C15 NbCr2 (Fd-3m) | hybrid DFT (HSE06) | Nb spin magnetic moment ms 0.03 μ_B | Cr spin magnetic moment ms 0.11 μ_B
C14 Mn₂Nb | PBE+D3 | Nb spin magnetic moment ms 0.01 μ_B | Mn spin magnetic moment ms 0.73 μ_B